Simulation summary

| Crystal | Symmetry | System | Theory | Remark | Result |
|---|---|---|---|---|---|
| chlorargyrite (silver monochloride) | - | (001) facet, 8.2-Å-thick slab | LDA | doubtful: it includes the strain energy of another functional's geometry | surface energy γ 0.37 J/m2 |
| monoclinic CuNi3(010) slab | C2/m, No. 12 | 6.2-Å-thick slab | HSE06 | doubtful: the run may have ended in a false, metastable or unconverged electronic or spin state | magnetization M 0.61 μB per atom |
| rhombohedral Au4InMgSc2 | R-3m, No. 166 | - | PBEsol | - | density of electronic states g(E) within roughly 0.4 eV on either side of the Fermi level 0.466 states/eV per atom |
| Sc3In2Ga2N7 | R3m | - | PBEsol | - | compression modulus 205 GPa |
| tetragonal AcAsOZn | P4/nmm, No. 129 | - | r2SCAN | - | hole conductivity effective mass (directional harmonic mean) 0.346 m₀ |
| TiSn3S6Se2 | R-3m | Sb substituting for Se, 1 in 4 | vdW-DF2 | doubtful: it includes the strain energy of another functional's geometry | ΔE_sub 0.78 eV |
| orthorhombic B3Ga2P5 | Imm2, No. 44 | neutral missing B atom (v_B) (site 2 of 2), pure-element reservoirs, 30-atom supercell | PBEsol | - | energy of formation 2.87 eV |
| Au4Si | - | (110)-oriented film, roughly 8 angstroms thick | HSE06 | - | theoretical band gap 0.00 eV |
| tetragonal Pd4Pt(110) slab | I4/m, No. 87 | 4.3-Å-thick slab | HSE06 | - | vacuum work function 4.73 eV |
| monoclinic Cu2InSi | P21/m, No. 11 | - | MACE-MPA-0 (machine-learned potential) | - | average volume per atom 16.3 Å^3/atom |
| Sn3GeSi10 | Cm | neutral Si vacancy (site 6 of 10), 42-atom cell | r2SCAN | - | density of electronic states g(E) within roughly 0.4 eV on either side of the Fermi level 0.183 states/eV per atom |
| Ir<sub>2</sub>Si | Pnma | Bi-on-Ir substitution (site 1 of 2), site fraction 1/16 | r2SCAN | - | ΔE_sub 3.83 eV |
| C2KNa | Pnma, orthorhombic | Rb substituting for K, 1 in 8 | r2SCAN | - | a 7.408 angstrom; b-axis lattice constant 5.484 angstrom; c 7.612 angstrom; mean dopant-site bond length (CN = 12) 3.281 angstrom; relative variation of the volume per atom 1.107 % |
| hexagonal AlAsCaO | P63mc, No. 186 | - | SevenNet-l3i5 (machine-learned potential) | - | formation energy -1.79 eV per atom |
| rhombohedral O6Pb3Sn | R-3, No. 148 | As on the Sn site (As_Sn), site fraction 1/4 | r2SCAN | - | a 5.929 angstrom; c 14.07 angstrom; mean dopant-site bond length (CN = 6) 1.888 angstrom; relative variation of the volume per atom -0.928 % |
| monoclinic MgO4Zn3(010) slab | P21/m, No. 11 | 6.0-Å-thick slab | r2SCAN+D3(BJ) | - | E_vac − E_VBM 5.17 eV |